Calculated properties

LDA gives Sn2VTiS8 (space group P-3m1, trigonal) (remark: doubtful: it includes the strain energy of another functional's geometry) a formation enthalpy of -0.80 eV per atom. GGA-PBEsol gives Al4B3P3As4 (space group R3m, rhombohedral) a formation enthalpy of -0.06 eV per atom. r²SCAN gives ZnAu6Sc (space group Cm, monoclinic) (remark: doubtful: it includes the strain energy of another functional's geometry) a formation enthalpy of -0.31 eV per atom. As measured, Ag0.5Au0.5 (alloy, Fm-3m) has a formation enthalpy of -0.95 kcal/mol, or -0.0412 eV/atom (solid solution). WC gives AgAu (space group Pm-3m, cubic) (remark: doubtful: it includes the strain energy of another functional's geometry) a formation enthalpy of -0.02 eV per atom. Experimentally, MnTe2 (cubic, Pa-3) has a formation enthalpy of -123.4 kJ/mol (298 K). SCAN+rVV10 predicts that MnTe2 (space group P-3m1, trigonal) has a formation enthalpy of -0.38 eV per atom. r²SCAN gives Ni3CoSiGe (space group P3m1, trigonal) (remark: doubtful: it includes the strain energy of another functional's geometry) a formation enthalpy of -0.29 eV per atom. SevenNet-l3i5 (machine-learned potential) predicts that Ga2B3N4As (space group Imm2, orthorhombic) (remark: doubtful: it includes the strain energy of another functional's geometry) has a formation enthalpy of -0.43 eV per atom. GGA-PBEsol predicts that In2Cu2Au7 (space group Immm, orthorhombic) has a formation enthalpy of -0.10 eV per atom. SevenNet-0 (machine-learned potential) gives SbGaF6 (space group R-3, rhombohedral) a formation enthalpy of -2.42 eV per atom. r²SCAN predicts that Pb2Cu2Mg3P4 (space group P-3m1, trigonal) has a formation enthalpy of -0.38 eV per atom. HSE06 predicts that Co2Si3Ge (space group Pn-3m) (remark: doubtful: it includes the strain energy of another functional's geometry) has a formation enthalpy of -0.21 eV per atom. GGA-PBEsol gives AuRuCa2O6 (space group R3, rhombohedral) a formation enthalpy of -1.61 eV per atom. rSCAN predicts that MoTeSe (space group Pmn21, orthorhombic) (remark: doubtful: it includes the strain energy of another functional's geometry) has a formation enthalpy of -0.27 eV per atom. r²SCAN+rVV10 predicts that WHfSi (space group P-62m, hexagonal) (remark: doubtful: it includes the strain energy of another functional's geometry) has a formation enthalpy of -0.56 eV per atom. MACE-MPA-0 (machine-learned potential) predicts that PbLaAgS2Se (space group Cmcm) has a formation enthalpy of -1.05 eV per atom. GGA-PBEsol predicts that NiVSrAs2 (space group I-4m2, tetragonal) has a formation enthalpy of -0.72 eV per atom. GGA-PBEsol predicts that MgCoMn2 (space group F-43m, cubic) (remark: not the ground state) has a formation enthalpy of 0.37 eV per atom. r²SCAN predicts that Al2S2Se (space group I41md, tetragonal) (remark: doubtful: it includes the strain energy of another functional's geometry) has a formation enthalpy of -1.18 eV per atom. GGA-PBEsol predicts that HfZr3Co4Fe4In4 (space group P-43m) has a formation enthalpy of -0.20 eV per atom. GGA-PBEsol gives CuLa3 (space group Pnma, orthorhombic) a formation enthalpy of -0.04 eV per atom. LDA predicts that SrCa4Mg (space group P4/mmm) has a formation enthalpy of -0.02 eV per atom. GGA-PBEsol predicts that GdCu2Ge2 (space group I4/mmm) has a formation enthalpy of -0.57 eV per atom. r²SCAN+rVV10 gives VTe2 (space group P-6m2, hexagonal) (FM ordering) a formation enthalpy of -0.40 eV per atom. GGA-PBEsol predicts that Pd2Mg4YSr (space group Amm2, orthorhombic) has a formation enthalpy of -0.46 eV per atom. PET-OMat-S (machine-learned potential) predicts that InAu2AsSe4 (space group I-4, tetragonal) has a formation enthalpy of -0.10 eV per atom. GGA-PBE predicts that Co3Rh3ScGe4 (space group P-6m2, hexagonal) has a formation enthalpy of -0.48 eV per atom. LDA gives Au2AlGaS4 (space group I222) a formation enthalpy of -0.63 eV per atom. GGA-PBEsol gives FeMgLiO3 (space group Imm2, orthorhombic) (remark: doubtful: it relaxed to a cell whose proportions differ from the given one's by over 8%) a formation enthalpy of -2.00 eV per atom. SevenNet-0 (machine-learned potential) gives Nb2Pd3Ag (space group P4mm) a formation enthalpy of -0.20 eV per atom. PET-OMat-S (machine-learned potential) predicts that Sc2SeTe2 (space group R3m, rhombohedral) (remark: doubtful: it includes the strain energy of another functional's geometry) has a formation enthalpy of -1.32 eV per atom. MS2 predicts that Ir2AlIn (space group P-3m1) (remark: doubtful: it includes the strain energy of another functional's geometry) has a formation enthalpy of -0.45 eV per atom. PET-OMat-S (machine-learned potential) gives BaCo2Ga2 (space group I4/mmm) a formation enthalpy of -0.15 eV per atom.